the gas-phase dissociative electron attachment e⁻ + Se(NEtMe)(OH) → Se(OH)⁻ + NEtMe by PBE0-D3(BJ)//ωB97X-D3(BJ) (remark: not checked against measurements) → 0 K thermochemical threshold energy 0.49 eV
beta-Ga₂O₃, arsenic-on-oxygen substitution, threefold-coordinated O site (two tetrahedral Ga neighbors), +1 charge state by PBEsol → on-site force constant of As along the softest direction 15.1 eV/Å², middle eigenvalue of the on-site force-constant matrix of As 20.7 eV/Å², largest eigenvalue of the on-site force-constant matrix of As 24.9 eV/Å²
adsorbed NH₃ on Si-terminated NiSi₂(111) by rev-vdW-DF2 (remark: this method missed its lab check on binding energies) → free energy of adsorption with harmonic vibrational contributions at 200 °C and 10 Pa 0.36 eV, free energy of adsorption with harmonic vibrational contributions at 300 °C and 10 Pa 0.57 eV, free energy of adsorption with harmonic vibrational contributions at 400 °C and 10 Pa 0.79 eV
OH⁻ + Hf(OH) fragmentation channel in DEA to gaseous Hf(OH)₂ by ωB97M-V//ωB97X-D3(BJ) (remark: not checked against measurements) → 0 K thermochemical threshold energy 3.90 eV
MgO, lithium-on-magnesium substitution, energetically preferred configuration in each charge state by HSE06 (remark: the supercell may bias an open shell's anisotropy; it may have changed its form; not checked against measurements) → defect level (+1/0) above Ev with +2% biaxial strain in the (001) plane, in the energetically preferred orientation 0.063 eV
Si–N bond cleavage in Si(NH₂)₃-NHSi(NH₂)₃ (silicon nitride cluster model) via acid hydrolysis with aqueous H₃O⁺, 3 extra explicit H2O, [etchant] = 1 M, associative pathway by LC-ωPBE-D3(BJ)/SMD//B3LYP-D4 (remark: this method missed its lab check; in ωB97M-V/SMD it lies below a neighboring minimum, so is no barrier from that side) → ΔG of TS2 vs. separated reactants (H transfer, 25 °C) -41.9 kJ/mol, Gibbs free energy change at 25 °C from the separated reactants to transition state 4 (in which 2 H transfers occur) -42.2 kJ/mol, ΔG (separated reactants → TS5, H transfer, T = 25 °C) -38.1 kJ/mol
scission of chemisorbed CH₂N into adsorbed CH₂ and adsorbed N on CsCl-type RuSi(110) with Ru/Si termination by harmonic transition-state theory on RPBE//rev-vdW-DF2 → log10 of the forward rate constant in s⁻¹ at 200 °C -9.0, log10 of the forward rate constant in s⁻¹ at 300 °C -5.1, log10 of the forward rate constant in s⁻¹ at 400 °C -2.4, log10 kb (s⁻¹ per site, unit coverages) at 300 °C 3.7
isolated Cu adatom on the bare AlN(101̄0) surface by transition-state theory on HSE06//r2SCAN+rVV10 with r2SCAN+rVV10's prefactor (remark: the same calculation in r2SCAN+rVV10 missed its lab check on barriers) → rate constant k_hop(25 °C) per path, easiest direction 850 s⁻¹, rate constant k_hop(100 °C) per path, easiest direction 77000 s⁻¹, rate constant k_hop(250 °C) per path, easiest direction 1.3e+07 s⁻¹, rate constant k_hop(400 °C) per path, easiest direction 2.2e+08 s⁻¹
isolated Zn⁰–Cd⁰ atom pair, lowest state found, referenced to the free atoms by scalar-relativistic r2SCAN (remark: not checked against measurements) → interatomic potential energy U(r) at r = 1.4 Å 28.28 eV, interatomic potential energy U(r) at r = 1.5 Å 18.65 eV, interatomic potential energy U(r) at r = 1.6 Å 12.34 eV, interatomic potential energy U(r) at r = 1.8 Å 5.474 eV, interatomic potential energy U(r) at r = 2 Å 2.430 eV, interatomic potential energy U(r) at r = 2.2 Å 1.042 eV
amorphous In-Ga-Zn oxide (In:Ga:Zn = 2:1:1), O atom (bonded to 2 In and 1 Ga; 3.30 Å from the defect) at an O vacancy (charge +2; the missing O was bonded to 3 In and 1 Zn; nearest metals Zn at 2.1 Å, In at 2.2 Å, In at 2.8 Å, In at 2.9 Å and Ga at 3.1 Å) by LAK on r2SCAN geometries (remark: such values missed their lab check; a learned potential made the glass; includes a lasting rearrangement of the glass) → ¹⁷O NMR quadrupolar coupling parameter C_Q 4.55 MHz
NbF₅ + SiHCl₃ → Nb(SiCl₃)F₄ + HF (silylation, gas phase) by r2SCAN-D4//ωB97X-D3(BJ) (remark: not checked against measurements; the saddle lies below the separated products) → 298 K activation enthalpy for the singlet channel measured from the separated-reactant asymptote 152.5 kJ/mol
Mo₃Al (space group #223), freestanding NW (wire axis ∥ [111], D = 0.42 nm), wire stoichiometry Al₂Mo₆, 8 atoms in the 1D unit cell, temperature 300 K, axial current flow by PBEsol on rescaled r2SCAN geometries (remark: not checked against measurements; partly reconstructed from the ideal cut; functionals differ widely on its moments; its moments gain little, and may vanish with more k-points; very sensitive to the Fermi level) → ballistic Landauer conductance 0.618 G₀, ballistic conductance per unit cross-sectional area 0.343 ×10¹⁵ S/m², ballistic G/A as a fraction of the bulk value 0.690, σ/σ_bulk in the constant relaxation time approximation with τ = τ_bulk 0.246, fraction of the ballistic conductance carried by the more conductive spin channel 80 %